{"formula": "cubic Sc₂O₃", "sg": "No. 206", "case": "vacancy–H defect pair (V_Sc–Hᵢ), charge -2, on the Sc site with 6 O at 2.08 to 2.16 Å", "xc": "r2SCAN", "Bader charge of Sc (one atom 3.2 Å from the defect's centre) [e]": 2.08, "Bader charge of Sc (mean over 2 atoms 3.3 Å from the defect's centre) [e]": 2.06, "Bader charge of Sc (mean over 2 atoms 3.5 Å from the defect's centre) [e]": 2.06, "Bader charge of O (one atom 3.7 Å from the defect's centre) [e]": -1.39, "Bader charge of Sc (mean over 2 atoms 3.7 Å from the defect's centre) [e]": 2.06}